Simulation summary

I4̄2d CdSnP₂ (100) on top of I4̄2d ZnSnAs₂ (100), coincidence cell 2; DFT-HSE06 (remark: not checked against measurements); valence band offset Ev(film) − Ev(substrate): -0.41 eV; conduction band offset Ec(film) − Ec(substrate): 0.14 eV
F4̄3m InP (100) on top of I4̄2d MgGeAs₂ (001); r2SCAN+rVV10 with dielectric-dependent hybrid r2SCAN band edges (remark: not checked against measurements); valence band offset Ev(film) − Ev(substrate): -0.16 eV
P-62m NaO(10-10) on Pn-3m Cu2O(110); r2SCAN+rVV10 with HSE06 band edges; valence band offset Ev(film) − Ev(substrate): -1.43 eV; conduction band offset Ec(film) − Ec(substrate): 0.59 eV
Fm-3m KCl(100) on I-42d SiO2(001); r2SCAN+rVV10 with HSE06 band edges; valence band offset Ev(film) − Ev(substrate): 2.64 eV; conduction band offset Ec(film) − Ec(substrate): 1.41 eV
R-3m Bi2Te3(0001) on P21/m Bi2In4S9(001); r2SCAN+rVV10 with HSE06 band edges; valence band offset Ev(film) − Ev(substrate): 0.67 eV; conduction band offset Ec(film) − Ec(substrate): -1.42 eV
I4mm Pb2ZrTiO6(100) [perovskite (110)] on Fddd Sc2Te3(001); r2SCAN+rVV10 with HSE06 band edges; valence band offset Ev(film) − Ev(substrate): -2.75 eV; conduction band offset Ec(film) − Ec(substrate): 0.10 eV
Pa3̄ PtAs₂ (110) on top of F4̄3m LiAlGe (110); r2SCAN+rVV10 with HSE06 band edges; valence band offset Ev(film) − Ev(substrate): -0.24 eV
F4̄3m NdPdBi (110) on top of C2/m BiSe₂ (100); r2SCAN+rVV10 with HSE06 band edges (remark: 4f levels left out); valence band offset Ev(film) − Ev(substrate): 0.70 eV; conduction band offset Ec(film) − Ec(substrate): 0.15 eV